Simulation summary

PBEsol+U+V (U and V by linear response) predicts that pyrochlore iridate Y2Ir2O7 (element: Ir) has a highest PBEsol+U+V on-site magnetic moment of 0.51 μ_B.
r2SCAN gives helium in an interstitial position (He_i) in Ta2V2C3 in C2/m, no. 12 a binding energy E_b of one inserted He atom of -3.26 eV, a relaxation volume of one He interstitial of 5.4 Å³ and a net spin moment change of the simulation cell after inserting one helium atom of 0.00 μ_B.
RPBE predicts that the La2Rh2Au (041) surface in Cmmm, no. 65 has a DFT-RPBE adsorption energy E_ad of molecularly adsorbed N2 of -0.12 eV.
r2SCAN predicts that MnAl15Sn8O32 in P1 has a K_0 of 61 GPa.
the study of adsorption in HSE06 (starting from r2SCAN's structures) gives the Nb5In2 (100) surface in C2/m, no. 12 an E_ad of H using HSE06 of -1.23 eV, an E_ad of N using HSE06 of -3.25 eV and a ΔΔE_ads(H − N) from HSE06 hybrid DFT of 2.02 eV.
r2SCAN+rVV10 predicts that the Pb3GeTe4 (100) surface in Pm-3m, no. 221 (remark: from the mean of two faces 0.6 eV apart; the crystal distorts in a learned potential) has an electron affinity (semilocal DFT) of 4.02 eV and an ionisation energy I at the semilocal level of 4.40 eV.
r2SCAN+rVV10 gives CuGeAsTe in R3m, no. 160 (remark: with most of the surface rearranged) an elongation of the crystal's equilibrium form of 1.28, a degree of flatness of the equilibrium particle shape of 1, a fraction of the Wulff shape covered by the predominant {hkl} family of 60 %, a weighted surface energy of the Wulff shape of 0.50 J m⁻², an E_f of a 5 nm nanoparticle of 0.062 eV/atom and a particle sphericity from the Wulff construction of 0.91.
r2SCAN+rVV10 predicts that YPd5Sn in Pnma, no. 62 has a magnetic moment per atom of 0.0 μ_B/atom.